Computed values

ruthenium aluminide (space group P3m1, trigonal) (fixed AgAl cell) was studied in PBE, where its density of states within about 0.2 eV of the Fermi energy equals 0.751 states/eV per atom and its avg. Fermi velocity vF equals 2.883 10⁵ m/s.